Simulation summary

DFT-PBEsol predicts that rutile titania (-1% uniaxial strain along [001]) has a strain energy Es of 1.293 meV atom⁻¹ and a uniaxial tensile stress (negative in compression) of -3.945 GPa.
DFT-PBE predicts that rock-salt calcium sulphide (space group Fm-3m) (+2.4% biaxial strain in the (111) plane, other dimensions held) has a strain energy Es of 10.79 meV atom⁻¹ and an average in-plane stress (tensile positive) of 2.965 GPa.
GFN1-xTB (tight binding) gives ordered Si2.5Ge0.5C2 (space group Cm) (+6.75% shear strain between [100] and [010]) a strain energy Es of 13.86 meV atom⁻¹ and a τ_shear of 4.927 GPa.
PET-OMAD-S (machine-learned potential) predicts that copper(II) oxide (CuO) (space group P4_2/mmc) (+1.5% uniaxial strain along [001], other dimensions held) has a strain energy Es of 2.511 meV atom⁻¹ and a uniaxial tensile stress (negative in compression) of 4.960 GPa.
PET-OMAD-S (machine-learned potential) gives 8H-zinc(II) sulfide (-1.6% biaxial strain in the (0001) plane) a strain energy Es of 4.910 meV atom⁻¹ and an average in-plane stress (tensile positive) of -2.607 GPa.
MACE-MPA-0 (machine-learned potential) predicts that Zn2SnGeO6 (space group R3) (+0.75% biaxial strain in the (0001) plane) has a strain energy Es of 1.392 meV atom⁻¹ and an average in-plane stress (tensile positive) of 2.659 GPa.
r²SCAN+rVV10 predicts that silicon carbide (SiC) (space group P-6m2) (+1.2% biaxial strain in the (0001) plane) has a strain energy Es of 8.714 meV atom⁻¹ and an average in-plane stress (tensile positive) of 8.125 GPa.
AM05 predicts that ScAl2N3 (space group P3m1) (+2% biaxial strain in the (0001) plane) has a strain energy Es of 10.66 meV atom⁻¹ and an average in-plane stress (tensile positive) of 6.935 GPa.
DFT-PBEsol predicts that w-BN (space group P63mc) (+2% biaxial strain in the (10-10) plane, other dimensions held) has a strain energy Es of 14.47 meV atom⁻¹ and an average in-plane stress (tensile positive) of 19.40 GPa.
PET-OMat-S (machine-learned potential) predicts that Cu2Sb-type manganese aluminum germanide (space group P4/nmm) (-3% uniaxial strain along [001]) has a strain energy Es of 9.086 meV atom⁻¹ and a uniaxial tensile stress (negative in compression) of -6.588 GPa.
DFT (LDA) gives Pb3CdS4 (space group R-3m) (+3% biaxial strain in the (0001) plane) a strain energy Es of 12.29 meV atom⁻¹ and an average in-plane stress (tensile positive) of 2.757 GPa.
DFT-PBEsol predicts that CuAu-ordered Ga0.5In0.5P (+2.4% biaxial strain in the (001) plane, other dimensions held) has a strain energy Es of 12.37 meV atom⁻¹ and an average in-plane stress (tensile positive) of 3.568 GPa.
DFT (LDA) gives Sn3Si5 (space group Cmm2) (+2% uniaxial strain along [100]) a strain energy Es of 3.220 meV atom⁻¹ and a uniaxial tensile stress (negative in compression) of 2.138 GPa.
SevenNet-l3i5 (machine-learned potential) predicts that SnCSi6 (space group P-42m) (-1.5% biaxial strain in the (001) plane) has a strain energy Es of 3.034 meV atom⁻¹ and an average in-plane stress (tensile positive) of -1.698 GPa.
PET-OMAD-S (machine-learned potential) predicts that a 2D sheet of ScTeCl (+2% uniaxial strain along a shortest lattice vector) has a strain energy Es of 0.648 meV atom⁻¹ and a uniaxial stress (tension positive) of 0.217 N/m.
BLYP gives Ag2Cu2Al (space group R3m) (+2.4% uniaxial strain along [0001]) a strain energy Es of 2.824 meV atom⁻¹ and a uniaxial tensile stress (negative in compression) of 2.231 GPa.